| formula | case | theory | remark | log10 of the site-normalized net reaction rate in s⁻¹ at 150 °C, with competing channels neglected | log10 of the site-normalized net reaction rate in s⁻¹ at 250 °C, with competing channels neglected | log10 of the site-normalized net reaction rate in s⁻¹ at 350 °C, with competing channels neglected |
|---|---|---|---|---|---|---|
| OH-terminated amorphous SiO2 (4.1 OH nm⁻²) | reaction O-H* + RuO4 → O-RuO3(OH)* at a full inhibitor layer of methanesulfonic acid (bound by MeSO3H + OH* → CH3SO3* + H2O; 3.4 per nm²), less one molecule per cell,, lateral cell area 1.45 nm², under 10 Pa of gas | transition-state theory on optB88-vdW//r²SCAN+rVV10 | not checked against measurements; one patch of a glass that a learned potential made; the product can fall back, so it assumes a further step that takes 1 s; the slab has a lower form; with estimated vibrations | -19.1 | -17.8 | -16.9 |